Simulation summary

| Crystal | Space group | Case | Functional | Calculated band gap [eV] |
|---|---|---|---|---|
| LuSbO4 | P2/c | - | HSE06 hybrid DFT | 4.2 |
| MnAl2S2Se2 | P1 | - | DFT-LDA | 1.3 |
| InSnSb | P3m1 | on the lattice of AuSnSb | HSE06 hybrid DFT | 0.0 |
| AuRhMg4 | P4/mmm | - | HSE06 hybrid DFT | 0.0 |